{"compound": "a single Hf adatom at a close-packed step of W(110)", "method": "transition-state theory on PBEsol with r2SCAN+rVV10's prefactor", "remark": "the same calculation in r2SCAN+rVV10 missed its lab check on barriers", "hopping rate per path for step descent at 25 °C [s⁻¹]": 4.2e-18, "hopping rate per path for step descent at 100 °C [s⁻¹]": 3.9e-12, "hopping rate per path for step descent at 250 °C [s⁻¹]": 2.5e-05, "hopping rate per path for step descent at 400 °C [s⁻¹]": 0.15}
{"compound": "individual In adatom at the Ir(111) B-step with triangular microfacets", "method": "transition-state theory on RPBE with r2SCAN+rVV10's prefactor", "remark": "the same calculation in r2SCAN+rVV10 missed its lab check on barriers", "hopping rate per path for step descent at 25 °C [s⁻¹]": 7.9e+09, "hopping rate per path for step descent at 100 °C [s⁻¹]": 2.1e+10}
{"compound": "individual Sb adatom at the Ti(0001) B-step with triangular microfacets", "method": "transition-state theory on PBEsol", "remark": "the same calculation in r2SCAN+rVV10 missed its lab check on barriers; the prefactor is assumed, and may be tenfold off", "hopping rate per path for step descent at 25 °C [s⁻¹]": 0.45, "hopping rate per path for step descent at 100 °C [s⁻¹]": 150, "hopping rate per path for step descent at 250 °C [s⁻¹]": 120000, "hopping rate per path for step descent at 400 °C [s⁻¹]": 4.8e+06}
{"compound": "a single Pd adatom at a close-packed step of Cu(100)", "method": "transition-state theory on PBEsol with r2SCAN+rVV10's prefactor", "remark": "the same calculation in r2SCAN+rVV10 missed its lab check on barriers", "hopping rate per path for step descent at 25 °C [s⁻¹]": 3e-09, "hopping rate per path for step descent at 100 °C [s⁻¹]": 5.1e-05, "hopping rate per path for step descent at 250 °C [s⁻¹]": 3.4, "hopping rate per path for step descent at 400 °C [s⁻¹]": 1600}
{"compound": "single Hf adatom at a close-packed step of fcc Co(100)", "method": "transition-state theory on r2SCAN+rVV10 with RPBE's prefactor", "remark": "this method missed its lab check on barriers; the adatom is metastable, as it's lower once it enters or rearranges the surface", "hopping rate per path for step descent at 25 °C [s⁻¹]": 0.00013, "hopping rate per path for step descent at 100 °C [s⁻¹]": 0.22, "hopping rate per path for step descent at 250 °C [s⁻¹]": 1000, "hopping rate per path for step descent at 400 °C [s⁻¹]": 110000}
{"compound": "single Rh adatom at a close-packed step on vicinal Au(100)", "method": "transition-state theory on PBEsol with r2SCAN+rVV10's prefactor", "remark": "the same calculation in r2SCAN+rVV10 missed its lab check on barriers; a lower route may have been missed; the adatom is metastable, as it's lower once it enters or rearranges the surface; functionals disagree on its spin", "hopping rate per path for step descent at 25 °C [s⁻¹]": 1.1e-15, "hopping rate per path for step descent at 100 °C [s⁻¹]": 3.8e-10, "hopping rate per path for step descent at 250 °C [s⁻¹]": 0.00079, "hopping rate per path for step descent at 400 °C [s⁻¹]": 2.5}
{"compound": "one Rh adatom at the A step of Re(0001), the step with a square microfacet", "method": "transition-state theory on r2SCAN+rVV10", "remark": "this method missed its lab check on barriers", "hopping rate per path for step descent at 25 °C [s⁻¹]": 0.0037, "hopping rate per path for step descent at 100 °C [s⁻¹]": 3.8, "hopping rate per path for step descent at 250 °C [s⁻¹]": 10000, "hopping rate per path for step descent at 400 °C [s⁻¹]": 820000}
{"compound": "a single Cr adatom at an A step (with a square microfacet) of Ru(0001)", "method": "transition-state theory on PBEsol", "remark": "the same calculation in r2SCAN+rVV10 missed its lab check on barriers; functionals disagree on its spin", "hopping rate per path for step descent at 25 °C [s⁻¹]": 110, "hopping rate per path for step descent at 100 °C [s⁻¹]": 18000, "hopping rate per path for step descent at 250 °C [s⁻¹]": 5.7e+06, "hopping rate per path for step descent at 400 °C [s⁻¹]": 1.4e+08}
{"compound": "single Rh adatom at a close-packed step on vicinal Nb(110)", "method": "transition-state theory on RPBE with PBEsol's prefactor", "remark": "the same calculation in r2SCAN+rVV10 missed its lab check on barriers; the slab's magnetism may be an artefact", "hopping rate per path for step descent at 25 °C [s⁻¹]": 5.1e-09, "hopping rate per path for step descent at 100 °C [s⁻¹]": 6.7e-05, "hopping rate per path for step descent at 250 °C [s⁻¹]": 3.3, "hopping rate per path for step descent at 400 °C [s⁻¹]": 1300}
{"compound": "individual Rh adatom at the Pt(111) B-step with triangular microfacets", "method": "transition-state theory on RPBE with PBEsol's prefactor", "remark": "the same calculation in r2SCAN+rVV10 missed its lab check on barriers; functionals disagree on its spin", "hopping rate per path for step descent at 25 °C [s⁻¹]": 110, "hopping rate per path for step descent at 100 °C [s⁻¹]": 14000, "hopping rate per path for step descent at 250 °C [s⁻¹]": 3.3e+06, "hopping rate per path for step descent at 400 °C [s⁻¹]": 6.9e+07}
{"compound": "one Pd adatom at the A step of Ag(111), the step with a square microfacet", "method": "transition-state theory on r2SCAN+rVV10", "remark": "this method missed its lab check on barriers", "hopping rate per path for step descent at 25 °C [s⁻¹]": 0.21, "hopping rate per path for step descent at 100 °C [s⁻¹]": 81, "hopping rate per path for step descent at 250 °C [s⁻¹]": 71000, "hopping rate per path for step descent at 400 °C [s⁻¹]": 3.1e+06}
{"compound": "single Nb adatom at a close-packed step on vicinal V(110)", "method": "transition-state theory on RPBE with PBEsol's prefactor", "remark": "the same calculation in r2SCAN+rVV10 missed its lab check on barriers", "hopping rate per path for step descent at 25 °C [s⁻¹]": 5.3e-12, "hopping rate per path for step descent at 100 °C [s⁻¹]": 3e-07, "hopping rate per path for step descent at 250 °C [s⁻¹]": 0.079, "hopping rate per path for step descent at 400 °C [s⁻¹]": 80}
{"compound": "a single In adatom at a B step (with a triangular microfacet) of Rh(111)", "method": "transition-state theory on PBEsol", "remark": "the same calculation in r2SCAN+rVV10 missed its lab check on barriers", "hopping rate per path for step descent at 25 °C [s⁻¹]": 670000, "hopping rate per path for step descent at 100 °C [s⁻¹]": 1.2e+07, "hopping rate per path for step descent at 250 °C [s⁻¹]": 3.2e+08, "hopping rate per path for step descent at 400 °C [s⁻¹]": 2e+09}